TM gives LiYTe2 [P3m1] a m_e* of 0.61 m_0.
DFT (PBEsol) predicts that trigonal Mg3Mn2HgSe6 [P3m1, #156] (remark: not the ground state) has a m_e* of 0.19 m_0.
DFT (PBEsol) gives monoclinic Ca2V2O7 [C2/m, #12] (remark: doubtful) a m_e* of 1.93 m_0.
DFT (PBEsol) predicts that monoclinic BaSr3Mg2As4 [Cm, #8] (remark: doubtful) has a m_e* of 0.16 m_0.
r2SCAN meta-GGA predicts that LiHfIrSn [F-43m] (remark: doubtful: two programs disagree under PBEsol) has a m_e* of 5.54 m_0.
TM predicts that rhombohedral CaB2SiO6 [R-3, #148] has a m_e* of 1.80 m_0.
rVV10 gives hexagonal YHBr2 [P63/mmc, #194] a m_e* of 0.95 m_0.
DFT-LDA gives tetragonal Na2TlPS4 [I-42m, #121] (remark: doubtful) a m_e* of 1.52 m_0.
N12 gives AuIrSe2 [R-3m] a m_e* of 0.29 m_0.
SOGGA predicts that rhombohedral CdZn3S3Se [R3m, #160] has a m_e* of 0.14 m_0.
DFT (PBEsol) predicts that tetragonal KIn2TaSe4 [I-42m, #121] has a m_e* of 0.97 m_0.
HSE06 hybrid DFT predicts that SrGaAlS4 [P4/nbm] has a m_e* of 0.39 m_0.
DFT (PBEsol) predicts that cubic InB3N4 [P-43m, #215] has a m_e* of 0.92 m_0.
LDA (VWN) gives SrCdSSe [R3m] a m_e* of 0.14 m_0.
BEEF-vdW gives tetragonal ordered PbS0.2Se0.8 [I4/mmm, #139] a m_e* of 0.16 m_0.
DFT (PBEsol) gives monoclinic KAuO2 [C2/m, #12] a m_e* of 0.84 m_0.
r2SCAN meta-GGA predicts that Ag2SnS2Se [Cmc21] has a m_e* of 0.09 m_0.
r2SCAN meta-GGA gives orthorhombic CaHAs [Pnma, #62] (remark: doubtful) a m_e* of 0.48 m_0.
HISS+SOC predicts that Fr2CuAgTiSe4 [C222] has a m_e* of 0.79 m_0.
DFT (PBEsol) gives Cs2TeSOF4 [Cm] a m_e* of 0.99 m_0.
DFT (PBEsol) gives Ba4MgTe5 [R-3m] a m_e* of 0.36 m_0.
TM predicts that tetragonal AgZn2InS4 [I-42m, #121] has a m_e* of 0.15 m_0.
DFT (PBEsol) gives RbK2Cu3P2 [R-3m] (remark: doubtful) a m_e* of 0.39 m_0.
MS0 gives Pb2CdSn3S6 [C2/m] a m_e* of 0.19 m_0.